Compound  System  Theory  Remark  ¹⁷O NMR quadrupolar coupling parameter C_Q [MHz]
amorphous InGaZnO4 of low density (5.24 g/cm³)  O atom (bonded to 2 In and 2 Zn; 3.72 Å from the defect) at interstitial H (charge +1; as a hydroxyl; nearest metals Ga at 2.4 Å, Zn at 2.5 Å, In at 2.9 Å, Zn at 2.9 Å and Zn at 3.0 Å)  LAK on r2SCAN geometries  such values missed their lab check; a learned potential made the glass; includes a lasting rearrangement of the glass  1.28